Crystal	Symmetry	Case	Theory	Remark	Result
vacancy-compensated Lu-doped Pca2₁ ZrO2, Lu on 6.25% of cation sites and vacancies on 1.56% of O sites	-	(001)-oriented film, ε = +2% (biaxial), one Zr30Lu2O63 special quasirandom structure, monodomain, x1 along the long cell axis, x3 along P referenced to fluorite	LDA	not checked against measurements	piezoelectric constant d33,f of a clamped film (along its normal) -6.15 pm/V
the gas-phase reaction SnMe3(SiMe3) → SnMe3 + SiMe3	-	-	a collision-limit estimate on PBE0-D3(BJ)	not checked against measurements	log10 of an upper bound on the high-pressure rate constant in s⁻¹ (200 °C) -11.6; log10 of an upper bound on the high-pressure rate constant in s⁻¹ (300 °C) -6.3; log10 of an upper bound on the high-pressure rate constant in s⁻¹ (400 °C) -2.5
free-standing single layer of 1T-SnS2 with one adsorbed carbon atom	-	-	dielectric-dependent range-separated hybrid r²SCAN	depends on the cell's size; the same atoms are lower as another defect; such values missed their lab check	transition level above valence band (-1/-2) 3.79 eV; transition level below conduction band (-1/-2) -0.21 eV; transition level relative to the vacuum level (-1/-2) -4.23 eV
amorphous Ga2O3	-	Ga atom (bonded to 4 O; 2.25 Å from the defect) at interstitial H (charge -1; as H on metal; nearest metals Ga at 1.5 Å, Ga at 2.3 Å, Ga at 3.0 Å, Ga at 3.4 Å and Ga at 3.5 Å)	r2SCAN	such values missed their lab check; a learned potential made the glass; usually not the lowest form at this charge; includes a lasting rearrangement of the glass	quadrupole coupling C_Q of ⁷¹Ga 17.1 MHz; field-gradient asymmetry η 0.10
wurtzite GaN with Li on 12.5% of the cation sites and Ti on 25% of the cation sites	-	stress-free, one quasi-random Ga30Ti12Li6N48 cell	LDA	the same calculation in r2SCAN+rVV10 missed its lab check	optical permittivity perpendicular to c 6.60; optical permittivity along c 7.04
*CH3CHO → *CH2CHO + *H over Cu(111)	-	-	optB88-vdW//rev-vdW-DF2	not checked against measurements	reaction energy (each species adsorbed separately) 0.24 eV
amorphous In-Zn oxide (In:Zn = 1:3)	-	In atom (neighbours O at 2.08, 2.08, 2.09 and 2.09 Å; nearest metal Zn at 3.08 Å; 4.33 Å from the defect) at an O vacancy (charge +1; the missing O was bonded to 1 In and 3 Zn; nearest metals In at 1.9 Å, Zn at 2.0 Å, Zn at 2.1 Å, Zn at 2.3 Å and Zn at 3.4 Å)	r2SCAN	not checked against measurements; a learned potential made the glass; it may ionize in a larger cell; this method's Ga and In couplings were 30 to 70% too small in two measured radicals; the isotropic part lacks core polarization; this form is never the stable one in HSE06	isotropic ¹¹⁵In hyperfine coupling 130 MHz; principal ¹¹⁵In hyperfine value (smallest in size) 128 MHz; principal ¹¹⁵In hyperfine value (middle in size) 129 MHz; principal ¹¹⁵In hyperfine value (largest in size) 132 MHz
low-cristobalite SiO2(101) carrying 4.9 single silanol (≡Si–OH) sites per nm²	-	etch step (*O)2Si(OH)2 + HCOOH(g) → (*O)Si(OCHO)(OH)2 + *OH (HCOOH breaking the Si-O back bond; once the site has reacted with 1 H2O), supercell cross-section 1.63 nm²	HSE06-D3(BJ)//r²SCAN+rVV10	r2SCAN+rVV10 missed its lab check on barriers	activation barrier (from the adsorbed state) 1.46 eV; transition-state energy (relative to the separated reactants) 0.61 eV; reverse barrier 0.55 eV
interstitial C in an amorphous SiO2 stack with Mo(110) electrodes on both sides and 1.8 extra O per nm²	-	in the outermost atomic layer of the electrode at interface 1, areal density 8.9×10¹³ cm⁻²	LAK	one site in one model; includes a wider rearrangement of the stack; only its sign was checked against measurements	shift of the electron barrier (positive if the effective work function rises) -0.10 eV
zinc-blende GaAs	F-43m	nitrogen substituting for arsenic (N(As)), lowest formation energy configuration for each q	HSE06	-	isotropic principal value of the elastic dipole (positive if it expands the crystal) (charge 0) -13.7 eV
BH(ads) on Ni(111)	-	cell cross-section 0.85 nm^2	rev-vdW-DF2	the surface itself rearranges; at best metastable in rev-vdW-DF2	work function (23.6 per nm²) 4.19 eV; mean Bader charge per adsorbate (23.6 per nm²) 0.01 e
O vacancy in the near-interface region of SiO2 on polar-face 4H-SiC	-	3.1 Å into the amorphous SiO2 from interface 1, the Si face, (0001), of 4H-SiC against SiO2, total charge 0, reaction: Si-Si + H2O → Si-OH + H-Si	r2SCAN	one path at one site in one model; a route with other bond changes is lower; more than one step, with one saddle converged; not checked against measurements	forward barrier 3.03 eV; reverse barrier 3.92 eV
gaseous SnMe3Br	-	name: bromotrimethyltin	binary-encounter-Bethe (BEB) theory on Hartree-Fock orbitals with an ωB97M-V threshold	not checked against measurements	electron-impact ionization rate coefficient (Maxwellian electrons, kT = 2 eV) 5.3e-16 m³/s; electron-impact ionization rate coefficient (Maxwellian electrons, kT = 3 eV) 4.2e-15 m³/s; electron-impact ionization rate coefficient (Maxwellian electrons, kT = 5 eV) 2.6e-14 m³/s; electron-impact ionization rate coefficient (Maxwellian electrons, kT = 10 eV) 1.3e-13 m³/s
*SiCl(CH3)3 → *Si(CH3)3 + *Cl over Co(0001)	-	-	rev-vdW-DF2	this method missed its lab check	activation barrier from the adsorbed reactant 0.62 eV; energy of the transition state relative to the gas-phase reactant 0.07 eV
CH2CH(ads) → C2H2(ads) + H(ads) on Al-terminated Al3Ta(110)	-	-	harmonic transition-state theory on r²SCAN+rVV10//rev-vdW-DF2	the same calculation in rev-vdW-DF2 missed its lab check on barriers	log10 of the forward rate constant in s⁻¹ (200 °C) 3.1; log10 of the forward rate constant in s⁻¹ (300 °C) 4.7; log10 of the forward rate constant in s⁻¹ (400 °C) 5.9; log10 of the backward rate constant in s⁻¹ (300 °C, per site at unit coverages) 9.6
amorphous In-Ga-Zn oxide (In:Ga:Zn = 5:1:3)	-	In atom (bonded to 6 O; 2.87 Å from the defect) at interstitial H (charge -1; as a hydroxyl; nearest metals Zn at 2.6 Å, In at 2.8 Å, In at 2.9 Å, In at 3.1 Å and In at 3.1 Å)	HSE06 on r²SCAN geometries	such values missed their lab check, which had only other elements; a learned potential made the glass; metals trap two of the electrons, and in HSE06 such forms are almost never as stable as charge +1; includes a lasting rearrangement of the glass	quadrupole coupling C_Q of ¹¹⁵In -200 MHz
Al3Zr	I4/mmm	Zr on Al's site, site of multiplicity 4 and symmetry -4m2, D023 structure	PBEsol + dilute-defect thermodynamics with r²SCAN vibrations	not checked against measurements	log10 of the equilibrium concentration per lattice site at 400 °C (stoichiometric crystal) -14.1; log10 of the equilibrium concentration per lattice site at 400 °C (0.2 at.% excess Al) -24.2; log10 of the equilibrium concentration per lattice site at 400 °C (0.2 at.% excess Zr) -5.2
aqueous reaction in which F⁻ breaks the Ge-Ge bond of the Ge model cluster GeH(GeH3)(OH)-GeH3	-	microsolvated by 3 additional H2O, c(etchant) = 1 mol/L, direct path without an adduct	r²SCAN-D4/SMD//B3LYP-D4	this method missed its lab check; ωB97M-V's barriers for Ge and SiGe are far above those from measured etch rates	Gibbs energy barrier at 25 °C (largest rise from the reactants or any minimum reached first) 112.9 kJ/mol; log10 of the Eyring rate per bond in s⁻¹ (25 °C, 1 mol/L of etchant) -7.0
clean (-111) facet of m-HfO2	-	reaction Hf* + TaCl5(g) → [1 Ta in Hf's place, with 1 Cl adsorbed]* + HfCl4(g) at a top Hf atom (originally bonded to 6 O), 1.31 nm^2 surface supercell	rev-vdW-DF2//r²SCAN+rVV10	not checked against measurements	reaction energy of the conversion -1.09 eV
clean (100) surface of TiN	-	reaction Si(nPr)(OMe)3 → Si(nPr)(OMe)2* + OMe* (Si(nPr)(OMe)3 = trimethoxy(propyl)silane), simulation cell cross-section 1.16 nm²	r²SCAN+rVV10	crowded by its periodic images	Si-O distance at the transition state (a bond that the reaction breaks) 3.51 Å; lower bound on the transition state's imaginary frequency 83 cm-1; zero-point correction to the transition-state energy (relative to the separated reactants) 0.01 eV
gaseous WO	-	name: tungsten monoxide	ωB97M-V//ωB97X-D3(BJ)	-	W 5d share of the extra electron's orbital in the relaxed anion 51 %; O 2p share of the extra electron's orbital in the relaxed anion 18 %; share of the extra electron's orbital in the relaxed anion that lies outside the free atoms' occupied shells 31 %; root-mean-square radius of the extra electron's orbital in the relaxed anion 2.0 Å
Mo(110) slab, initially bare, with H surface coverage of 3.6 atoms per square nanometre	-	0.84 nm^2 surface supercell	r²SCAN+rVV10	-	mean Bader charge (added H bonded to 3 Mo) -0.51 e; mean H-Mo bond length (added H bonded to 3 Mo) 1.991 Å
amorphous In-Ga-Zn-O (In:Ga:Zn = 1:1:4)	-	Zn atom (bonded to 4 O; to 3 O without the defect; 3.87 Å from the defect) at an O vacancy holding one H (charge -1; as H on metal; the missing O was bonded to 1 In, 1 Ga and 2 Zn; nearest metals Zn at 1.6 Å, In at 1.6 Å, Zn at 2.1 Å, Zn at 2.4 Å and Ga at 2.9 Å)	r2SCAN	such values missed their lab check; a learned potential made the glass; it may ionize in a larger cell; metals trap two of the electrons, and in HSE06 such forms are almost never as stable as charge +1	quadrupole coupling C_Q of ⁶⁷Zn 31.3 MHz; field-gradient asymmetry η 0.19
2H-WSe2	P6_3/mmc	interstitial nickel atom (Ni(i))	r²SCAN+rVV10	-	distance from the Ni atom to its nearest neighbour, Se (charge +1) 2.24 Å